compound & system & functional & remark & result \\
\hline
Al/Rh-terminated (110) face of RhAl with one carbon atom substituted at a top-layer aluminum site & structural relaxation displaces carbon from the site & r2SCAN+rVV10 on rescaled rev-vdW-DF2 geometries & the same calculation in rev-vdW-DF2 missed its lab check on pure metals & C-on-Al formation energy E$_{form}$ (chemical potentials: gas-phase CH$_4$ − 2 H$_2$ for C, elemental solid for Al) 5.72 eV; E$_{seg}$ (vs. equivalent site 4.3 Å deep, negative when this site is preferred) -1.16 eV \\
Zn_Si defect 4.2 Å beneath the Si-terminated MnP-type RhSi(011) surface & crystal axes b, a, c in order of increasing length & rev-vdW-DF2 & this method missed its lab check on pure metals & Zn-for-Si substitution energy vs. solid zinc and silicon 1.50 eV \\
C-substituted IrSi(011) (Si-terminated, one Si → C, site depth 4.5 Å) & crystal axes b, a, c in order of increasing length & BEEF-vdW on rescaled rev-vdW-DF2 geometries & the same calculation in rev-vdW-DF2 missed its lab check on pure metals & C-on-Si formation energy E$_{form}$ (chemical potentials: gas-phase CH$_4$ − 2 H$_2$ for C, elemental solid for Si) 5.11 eV \\
Al/Sc-terminated (111) face of Al$_3$Sc with one indium atom substituted at a top-layer aluminum site & - & RPBE on rescaled rev-vdW-DF2 geometries & the same calculation in rev-vdW-DF2 missed its lab check on pure metals & substitutional impurity formation energy (μ_In set by gaseous InH$_3$ minus 3/2 H$_2$, μ_Al by bulk solid Al) -1.90 eV; E$_{seg}$ (vs. equivalent site 4.9 Å deep, negative when this site is preferred) -0.68 eV \\
N substituting for one Pt atom at a depth of 4.0 Å in Si-terminated PtSi(011) & off-site relaxation of N, indices for a cell with b < a < c & r2SCAN+rVV10 on rescaled rev-vdW-DF2 geometries & the same calculation in rev-vdW-DF2 missed its lab check on pure metals & substitutional impurity formation energy (μ_N set by gaseous NH$_3$ minus 3/2 H$_2$, μ_Pt by bulk solid Pt) 2.23 eV \\
one Zn atom in Rh(111) (substitutional site, top surface layer) & - & rev-vdW-DF2 & this method missed its lab check on pure metals & Zn-for-Rh substitution energy vs. solid zinc and rhodium -1.01 eV; E$_{seg}$ (vs. equivalent site 4.3 Å deep, negative when this site is preferred) -0.77 eV \\
W in place of one Co atom 3.8 Å below the Co/Si-terminated CoSi2(110) surface & - & RPBE on rescaled rev-vdW-DF2 geometries & the same calculation in rev-vdW-DF2 missed its lab check on pure metals; metastable, as the impurity lies lower away from the site & substitution energy of W for Co relative to solid W and ferromagnetic bulk Co 2.49 eV \\
substitutional F at a top-layer Si site of Ni/Si-terminated NiSi(111) & off-site relaxation of F, indices for a cell with b < a < c & r2SCAN+rVV10 on rescaled rev-vdW-DF2 geometries & the same calculation in rev-vdW-DF2 missed its lab check on pure metals; metastable, as the impurity lies lower away from the site & F_Si defect formation energy with chemical potentials fixed by gas-phase HF minus ½ H$_2$ for F and the elemental solid for Si -0.01 eV; E$_{seg}$ (vs. equivalent site 4.9 Å deep, negative when this site is preferred) -2.66 eV \\
Ga-substituted TaSi$_2$(10$\bar{1}$2) (Si-terminated, one Si → Ga, site depth 0.4 Å) & - & r2SCAN+rVV10 on rescaled rev-vdW-DF2 geometries & the same calculation in rev-vdW-DF2 missed its lab check on pure metals & substitutional impurity formation energy (μ_Ga set by gaseous GaH$_3$ minus 3/2 H$_2$, μ_Si by bulk solid Si) -1.39 eV; E$_{seg}$ (vs. equivalent site 4.2 Å deep, negative when this site is preferred) -0.32 eV \\
substitutional Sn on the Ni site 4.4 Å below the Ni-terminated δ-Ni$_2$Si(100) surface & crystal axes b, a, c in order of increasing length & BEEF-vdW on rescaled rev-vdW-DF2 geometries & the same calculation in rev-vdW-DF2 missed its lab check on pure metals; the clean slab may be magnetic & substitution energy (Sn taken from solid α-Sn, Ni returned to ferromagnetic solid Ni) 3.09 eV \\
Zn in place of one Mo atom in the top plane of the Mo(110) surface & - & rev-vdW-DF2 & this method missed its lab check on pure metals & Zn-for-Mo substitution energy vs. solid zinc and molybdenum -0.55 eV; E$_{seg}$ (vs. equivalent site 4.4 Å deep, negative when this site is preferred) -1.07 eV \\
single Al dopant replacing a host atom 0.3 Å under the Ru(10$\bar{1}$1) surface & - & RPBE on rescaled rev-vdW-DF2 geometries & the same calculation in rev-vdW-DF2 missed its lab check on pure metals & Al-for-Ru substitution energy vs. solid aluminum and ruthenium -1.48 eV; E$_{seg}$ (vs. equivalent site 4.4 Å deep, negative when this site is preferred) -0.78 eV \\